formula  system  theory  remark  result
a-InGaZnO (In:Ga:Zn = 2:1:1)  18 Zn atoms, defect-free, quenched sample 7  r²SCAN with semicore states  such values missed their lab check; a learned potential made the glass  average absolute nuclear quadrupole coupling constant C_Q of ⁶⁷Zn across all sites 26.7 MHz; average magnitude of C_Q(⁶⁷Zn) for the 14 Zn atoms bonded to 4 O 24.7 MHz; average magnitude of C_Q(⁶⁷Zn) for the 3 Zn atoms bonded to 5 O 27.1 MHz
a-InGaZnO (In:Ga:Zn = 5:1:3)  24 Zn atoms, defect-free, quenched sample 1  r²SCAN  such values missed their lab check; a learned potential made the glass  average absolute nuclear quadrupole coupling constant C_Q of ⁶⁷Zn across all sites 21.2 MHz; average magnitude of C_Q(⁶⁷Zn) for the 17 Zn atoms bonded to 4 O 20.8 MHz; average magnitude of C_Q(⁶⁷Zn) for the 5 Zn atoms bonded to 5 O 18.9 MHz
amorphous InZnO_x (In/Zn = 1/1)  36 Zn atoms, defect-free, quenched sample 4  r²SCAN  such values missed their lab check; a learned potential made the glass  average absolute nuclear quadrupole coupling constant C_Q of ⁶⁷Zn across all sites 21.6 MHz; average magnitude of C_Q(⁶⁷Zn) for the 32 Zn atoms bonded to 4 O 21.8 MHz; average magnitude of C_Q(⁶⁷Zn) for the 4 Zn atoms bonded to 5 O 20.4 MHz
a-InGaZnO (In:Ga:Zn = 1:3:2)  24 Zn atoms, defect-free, quenched sample 5  HSE06 on r²SCAN geometries  such values missed their lab check; a learned potential made the glass  average absolute nuclear quadrupole coupling constant C_Q of ⁶⁷Zn across all sites 22.1 MHz; average magnitude of C_Q(⁶⁷Zn) for the 21 Zn atoms bonded to 4 O 22.5 MHz; average magnitude of C_Q(⁶⁷Zn) for the 3 Zn atoms bonded to 5 O 19.6 MHz
a-InGaZnO (In:Ga:Zn = 10:1:1)  defect-free  r²SCAN  such values missed their lab check; a learned potential made the glass  mean size of the quadrupole coupling C_Q of ⁶⁷Zn (highest of 4 quenched samples) 26.0 MHz; scatter (1σ) of the mean size of the quadrupole coupling C_Q of ⁶⁷Zn (over 4 quenched samples) 4.4 MHz; mean size of the quadrupole coupling C_Q of ⁷¹Ga (mean over 4 quenched samples) 13.8 MHz; mean size of the quadrupole coupling C_Q of ⁷¹Ga (lowest of 4 quenched samples) 11.9 MHz; mean size of the quadrupole coupling C_Q of ⁷¹Ga (highest of 4 quenched samples) 17.0 MHz; scatter (1σ) of the mean size of the quadrupole coupling C_Q of ⁷¹Ga (over 4 quenched samples) 2.3 MHz
InGaZnO4 (amorphous)  24 Zn atoms, defect-free, quenched sample 7  r²SCAN with semicore states  such values missed their lab check; a learned potential made the glass  average absolute nuclear quadrupole coupling constant C_Q of ⁶⁷Zn across all sites 21.8 MHz; average magnitude of C_Q(⁶⁷Zn) for the 17 Zn atoms bonded to 4 O 22.5 MHz; average magnitude of C_Q(⁶⁷Zn) for the 5 Zn atoms bonded to 5 O 20.3 MHz
a-InGaZnO (In:Ga:Zn = 2:1:3)  36 Zn atoms, defect-free, quenched sample 2  r²SCAN with semicore states  such values missed their lab check; a learned potential made the glass  average absolute nuclear quadrupole coupling constant C_Q of ⁶⁷Zn across all sites 20.2 MHz; average magnitude of C_Q(⁶⁷Zn) for the 26 Zn atoms bonded to 4 O 20.3 MHz; average magnitude of C_Q(⁶⁷Zn) for the 9 Zn atoms bonded to 5 O 19.9 MHz
a-InGaZnO (In:Ga:Zn = 1:4:1)  12 Zn atoms, defect-free, quenched sample 1  r²SCAN  such values missed their lab check; a learned potential made the glass  average absolute nuclear quadrupole coupling constant C_Q of ⁶⁷Zn across all sites 22.9 MHz; average magnitude of C_Q(⁶⁷Zn) for the 9 Zn atoms bonded to 4 O 25.6 MHz; average magnitude of C_Q(⁶⁷Zn) for the 3 Zn atoms bonded to 5 O 14.9 MHz
a-InGaZnO (In:Ga:Zn = 1:3:6)  defect-free  r²SCAN with semicore states  such values missed their lab check; a learned potential made the glass  mean size of the quadrupole coupling C_Q of ⁶⁷Zn (highest of 4 quenched samples) 25.3 MHz; scatter (1σ) of the mean size of the quadrupole coupling C_Q of ⁶⁷Zn (over 4 quenched samples) 1.2 MHz; mean size of the quadrupole coupling C_Q of ⁷¹Ga (mean over 4 quenched samples) 18.1 MHz; mean size of the quadrupole coupling C_Q of ⁷¹Ga (lowest of 4 quenched samples) 15.6 MHz; mean size of the quadrupole coupling C_Q of ⁷¹Ga (highest of 4 quenched samples) 20.7 MHz; scatter (1σ) of the mean size of the quadrupole coupling C_Q of ⁷¹Ga (over 4 quenched samples) 2.4 MHz
amorphous InZnO_x (In/Zn = 1/3)  54 Zn atoms, defect-free, quenched sample 4  HSE06 on r²SCAN geometries  such values missed their lab check; a learned potential made the glass  average absolute nuclear quadrupole coupling constant C_Q of ⁶⁷Zn across all sites 21.3 MHz; average magnitude of C_Q(⁶⁷Zn) for the 45 Zn atoms bonded to 4 O 21.3 MHz; average magnitude of C_Q(⁶⁷Zn) for the 8 Zn atoms bonded to 5 O 17.7 MHz
a-InGaZnO (In:Ga:Zn = 1:1:2)  defect-free  r²SCAN  such values missed their lab check; a learned potential made the glass  mean size of the quadrupole coupling C_Q of ⁶⁷Zn (highest of 6 quenched samples) 23.6 MHz; scatter (1σ) of the mean size of the quadrupole coupling C_Q of ⁶⁷Zn (over 6 quenched samples) 1.2 MHz; mean size of the quadrupole coupling C_Q of ⁷¹Ga (mean over 6 quenched samples) 15.6 MHz; mean size of the quadrupole coupling C_Q of ⁷¹Ga (lowest of 6 quenched samples) 13.4 MHz; mean size of the quadrupole coupling C_Q of ⁷¹Ga (highest of 6 quenched samples) 16.9 MHz; scatter (1σ) of the mean size of the quadrupole coupling C_Q of ⁷¹Ga (over 6 quenched samples) 1.3 MHz
amorphous GaZnO_x (Ga/Zn = 2/1)  24 Zn atoms, defect-free, quenched sample 1  HSE06 on r²SCAN geometries  such values missed their lab check; a learned potential made the glass  average absolute nuclear quadrupole coupling constant C_Q of ⁶⁷Zn across all sites 22.4 MHz; average magnitude of C_Q(⁶⁷Zn) for the 18 Zn atoms bonded to 4 O 21.5 MHz; average magnitude of C_Q(⁶⁷Zn) for the 4 Zn atoms bonded to 5 O 21.1 MHz
amorphous In-Ga-Zn oxide (In:Ga:Zn = 3:1:2)  24 Zn atoms, defect-free, quenched sample 6  r²SCAN with semicore states  such values missed their lab check; a learned potential made the glass  average absolute nuclear quadrupole coupling constant C_Q of ⁶⁷Zn across all sites 18.7 MHz; average magnitude of C_Q(⁶⁷Zn) for the 15 Zn atoms bonded to 4 O 21.2 MHz; average magnitude of C_Q(⁶⁷Zn) for the 7 Zn atoms bonded to 5 O 14.4 MHz
a-InGaZnO (In:Ga:Zn = 4:1:1)  12 Zn atoms, defect-free, quenched sample 2  r²SCAN  such values missed their lab check; a learned potential made the glass  average absolute nuclear quadrupole coupling constant C_Q of ⁶⁷Zn across all sites 30.5 MHz; average magnitude of C_Q(⁶⁷Zn) for the 6 Zn atoms bonded to 4 O 28.0 MHz; average magnitude of C_Q(⁶⁷Zn) for the 3 Zn atoms bonded to 5 O 25.4 MHz
a-InGaZnO (In:Ga:Zn = 2:2:1)  14 Zn atoms, defect-free, quenched sample 1  r²SCAN with semicore states  such values missed their lab check; a learned potential made the glass  average absolute nuclear quadrupole coupling constant C_Q of ⁶⁷Zn across all sites 21.6 MHz; average magnitude of C_Q(⁶⁷Zn) for the 11 Zn atoms bonded to 4 O 23.8 MHz; average magnitude of C_Q(⁶⁷Zn) for the 3 Zn atoms bonded to 5 O 13.5 MHz
amorphous InZnO_x (In/Zn = 5/1)  12 Zn atoms, defect-free, quenched sample 1  r²SCAN with semicore states  such values missed their lab check; a learned potential made the glass  average absolute nuclear quadrupole coupling constant C_Q of ⁶⁷Zn across all sites 22.3 MHz; average magnitude of C_Q(⁶⁷Zn) for the 8 Zn atoms bonded to 4 O 22.9 MHz; average magnitude of C_Q(⁶⁷Zn) for the 4 Zn atoms bonded to 5 O 21.2 MHz
amorphous In-Ga-Zn oxide (In:Ga:Zn = 2:3:1)  12 Zn atoms, defect-free, quenched sample 1  LAK on r²SCAN geometries  such values missed their lab check; a learned potential made the glass  average absolute nuclear quadrupole coupling constant C_Q of ⁶⁷Zn across all sites 21.9 MHz; average magnitude of C_Q(⁶⁷Zn) for the 5 Zn atoms bonded to 4 O 25.8 MHz; average magnitude of C_Q(⁶⁷Zn) for the 6 Zn atoms bonded to 5 O 18.6 MHz
a-InGaZnO (In:Ga:Zn = 1:1:4)  defect-free  HSE06 on r²SCAN geometries  such values missed their lab check; a learned potential made the glass  mean size of the quadrupole coupling C_Q of ⁶⁷Zn (highest of 4 quenched samples) 22.0 MHz; scatter (1σ) of the mean size of the quadrupole coupling C_Q of ⁶⁷Zn (over 4 quenched samples) 1.5 MHz; mean size of the quadrupole coupling C_Q of ⁷¹Ga (mean over 4 quenched samples) 15.7 MHz; mean size of the quadrupole coupling C_Q of ⁷¹Ga (lowest of 4 quenched samples) 14.4 MHz; mean size of the quadrupole coupling C_Q of ⁷¹Ga (highest of 4 quenched samples) 16.3 MHz; scatter (1σ) of the mean size of the quadrupole coupling C_Q of ⁷¹Ga (over 4 quenched samples) 0.9 MHz
amorphous In-Ga-Zn oxide (In:Ga:Zn = 1:2:1)  defect-free  r²SCAN  such values missed their lab check; a learned potential made the glass  mean size of the quadrupole coupling C_Q of ⁶⁷Zn (highest of 4 quenched samples) 25.1 MHz; scatter (1σ) of the mean size of the quadrupole coupling C_Q of ⁶⁷Zn (over 4 quenched samples) 1.6 MHz; mean size of the quadrupole coupling C_Q of ⁷¹Ga (mean over 4 quenched samples) 16.5 MHz; mean size of the quadrupole coupling C_Q of ⁷¹Ga (lowest of 4 quenched samples) 15.5 MHz; mean size of the quadrupole coupling C_Q of ⁷¹Ga (highest of 4 quenched samples) 17.3 MHz; scatter (1σ) of the mean size of the quadrupole coupling C_Q of ⁷¹Ga (over 4 quenched samples) 0.9 MHz
amorphous GaZnO_x (Ga/Zn = 1/2)  48 Zn atoms, defect-free, quenched sample 2  HSE06 on r²SCAN geometries  such values missed their lab check; a learned potential made the glass  average absolute nuclear quadrupole coupling constant C_Q of ⁶⁷Zn across all sites 22.4 MHz; average magnitude of C_Q(⁶⁷Zn) for the 43 Zn atoms bonded to 4 O 22.4 MHz; average magnitude of C_Q(⁶⁷Zn) for the 5 Zn atoms bonded to 5 O 22.0 MHz
a-InGaZnO (In:Ga:Zn = 3:1:1)  14 Zn atoms, defect-free, quenched sample 2  r²SCAN  such values missed their lab check; a learned potential made the glass  average absolute nuclear quadrupole coupling constant C_Q of ⁶⁷Zn across all sites 19.9 MHz; average magnitude of C_Q(⁶⁷Zn) for the 9 Zn atoms bonded to 4 O 19.9 MHz; average magnitude of C_Q(⁶⁷Zn) for the 5 Zn atoms bonded to 5 O 19.8 MHz
a-InGaZnO (In:Ga:Zn = 3:2:1)  12 Zn atoms, defect-free, quenched sample 1  HSE06 on r²SCAN geometries  such values missed their lab check; a learned potential made the glass  average absolute nuclear quadrupole coupling constant C_Q of ⁶⁷Zn across all sites 21.8 MHz; average magnitude of C_Q(⁶⁷Zn) for the 8 Zn atoms bonded to 4 O 23.5 MHz; average magnitude of C_Q(⁶⁷Zn) for the 4 Zn atoms bonded to 5 O 18.3 MHz
amorphous InZnO_x (In/Zn = 1/5)  60 Zn atoms, defect-free, quenched sample 1  HSE06 on r²SCAN geometries  such values missed their lab check; a learned potential made the glass  average absolute nuclear quadrupole coupling constant C_Q of ⁶⁷Zn across all sites 20.8 MHz; average magnitude of C_Q(⁶⁷Zn) for the 53 Zn atoms bonded to 4 O 21.2 MHz; average magnitude of C_Q(⁶⁷Zn) for the 7 Zn atoms bonded to 5 O 17.8 MHz
a-InGaZnO (In:Ga:Zn = 4:2:3)  24 Zn atoms, defect-free, quenched sample 2  HSE06 on r²SCAN geometries  such values missed their lab check; a learned potential made the glass  average absolute nuclear quadrupole coupling constant C_Q of ⁶⁷Zn across all sites 20.3 MHz; average magnitude of C_Q(⁶⁷Zn) for the 18 Zn atoms bonded to 4 O 22.7 MHz; average magnitude of C_Q(⁶⁷Zn) for the 6 Zn atoms bonded to 5 O 13.0 MHz